The zirconium-boron pair (Zr_Al–B_Al) in AlN (charge -1, spin 1, about Cs symmetry, nucleus: Al with 4 N at 1.87 to 1.90 Å, 5.39 Å from the atom with the most spin, mean of 2 alike) was studied in hybrid DFT (HSE06) (remark: sensitive to the k-mesh; the isotropic part lacks core polarization), where its isotropic component of the aluminum-27 hyperfine interaction equals 9.07 MHz and its b(²⁷Al) = (A∥ − A_iso)/2 equals 0.62 MHz.

Within DD-PBE0 on HSE06 geometries, the vacancy-hafnium pair (Va_Al–Hf_Al) in theta-Al₂O₃ (charge +1, spin 3/2, on the Al site with 4 O at a mean 1.77 Å and the Al site with 4 O at a mean 1.77 Å, about Cs symmetry, nucleus: Al with 6 O at 1.81 to 2.01 Å, 3.51 Å from the atom with the most spin) (remark: the ground state is unsure; the isotropic part lacks core polarization) is found to have an isotropic component of the aluminum-27 hyperfine interaction of -7.65 MHz and a b(²⁷Al) = (A∥ − A_iso)/2 of 0.51 MHz.

The silicon-aluminum pair (Si_Hf–Al_Hf) in ordered Hf₀.₅Zr₀.₅O₂ [#7] (polar orthorhombic phase, Hf and Zr in alternate (001) planes, charge 0, spin 1/2, about C1 symmetry, nucleus: Al with 6 O at 1.83 to 2.08 Å, part of the defect, 1.83 Å from the atom with the most spin) was studied in hybrid DFT (HSE06) (remark: a lower, rearranged state exists; the isotropic part lacks core polarization), where its isotropic component of the aluminum-27 hyperfine interaction equals -29.9 MHz and its b(²⁷Al) = (A∥ − A_iso)/2 equals 1.41 MHz.